Calculated properties

With HSE12s, we obtain for cubic BaNiO3 (at the lattice parameters of SrNiO3) (remark: doubtful) a net spin moment of 0.00 μB per atom. With r²SCAN, we obtain for Fe2Rh5Pt (I4/mmm) (+1.5% biaxial strain in the (001) plane) a net spin moment of 1.05 μB per atom. With r²SCAN, we obtain for GeMn2 (No. 194) (FM ordering) a net spin moment of 1.93 μB per atom. With GGA-PBEsol, we obtain for TiTa4Fe5 (P4/mmm) (+2.4% biaxial strain in the (001) plane) (remark: doubtful) a net spin moment of 0.35 μB per atom. With r²SCAN, we obtain for LuNOV (No. 123) ((001) in-plane biaxial strain of +4.5%) a net spin moment of 0.00 μB per atom. With r²SCAN, we obtain for CrHfNaTe4 (No. 8) (FM ordering) a net spin moment of 0.43 μB per atom. With MS1, we obtain for I2Mn (No. 12) (at the lattice parameters of MnAt2) a net spin moment of 0.00 μB per atom. With GGA-PBEsol, we obtain for Au3CrPd4 (No. 139) (↑↓↑↓ spin stacking of (101) planes) a net spin moment of 0.00 μB per atom. With GGA-PBEsol, we obtain for Co5Ga2Mn (No. 139) ((110) in-plane biaxial strain of +1%) a net spin moment of 1.12 μB per atom. With PBEsol+SOC, we obtain for B2Fe2Pd (No. 127) a net spin moment of 0.72 μB per atom. Calculations on Cs2NaVI6 (P-3m1) with LAK yield a net spin moment of 0.20 μB per atom. With GGA-PBEsol, we obtain for Fe4HfZr (No. 216) (+1% axial strain in the [001] direction) a net spin moment of 0.98 μB per atom. Calculations on F5OV2 (No. 5) ((001) in-plane biaxial strain of -2.4%) with GGA-PBEsol yield a net spin moment of 0.38 μB per atom. With r²SCAN, we obtain for CoPt2 (I4/mmm) (+2% biaxial strain in the (001) plane, other dimensions held) a net spin moment of 0.91 μB per atom. With LDA, we obtain for Al2CdMn (No. 139) (at the lattice parameters of MnGaAl2) a net spin moment of 0.24 μB per atom. With vdW-DF2, we obtain for As2Mn6Ni (No. 189) (remark: doubtful) a net spin moment of 0.23 μB per atom. With HISS, we obtain for FeNbNi (No. 28) a net spin moment of 1.33 μB per atom. Calculations on Fe5Sn (Cmmm) (on the lattice of Fe5Ge) with r²SCAN yield a net spin moment of 2.11 μB per atom. With r2SCAN+rVV10, we obtain for CoGa2S4 (No. 164) a net spin moment of 0.14 μB per atom. Calculations on Au2MnPt9 (No. 123) ((100) in-plane biaxial strain of +1.5%) with r²SCAN yield a net spin moment of 0.45 μB per atom. Calculations on CrNa6S4 (No. 186) (FM ordering) with GGA-PBEsol yield a net spin moment of 0.36 μB per atom. With revTPSS, we obtain for Li2RuBr6 (R-3) a net spin moment of 0.22 μB per atom. With GGA-PBEsol, we obtain for FeMoSe6Sr2 (No. 225) a net spin moment of 0.46 μB per atom. With r²SCAN, we obtain for Co2Ag2Cu3 (I4mm) a net spin moment of 0.52 μB per atom. Calculations on MnSb4Se8 (No. 166) ((0001) in-plane biaxial strain of +1.6%) with HSE (remark: doubtful: the run may have ended in a false, metastable or unconverged electronic or spin state) yield a net spin moment of 0.32 μB per atom. Calculations on CoCuO4 (I41md) (at 16 GPa) with MS0 yield a net spin moment of 0.34 μB per atom. With OFR2, we obtain for Ag2GeNiSe4 (No. 82) (↑↓↑↓ spin stacking of (110) planes) (remark: doubtful) a net spin moment of 0.00 μB per atom. Calculations on CrPd6In (P4/mmm) (+1% uniaxial strain along [100]) with GAM yield a net spin moment of 0.00 μB per atom. With MS-B86bl, we obtain for MnSb2Ti (No. 164) (↑↑↓ spin order) a net spin moment of 0.34 μB per atom. Calculations on CoFePd6 (No. 123) ((001) in-plane biaxial strain of -0.75%) with r²SCAN yield a net spin moment of 0.96 μB per atom. With LDA+U, we obtain for CCe2N2O2 (No. 164) a net spin moment of 0.28 μB per atom. Calculations on CeCuHf2N4 (No. 63) (+2.4% biaxial strain parallel to (001), zero out-of-plane strain) with HSE yield a net spin moment of 0.12 μB per atom.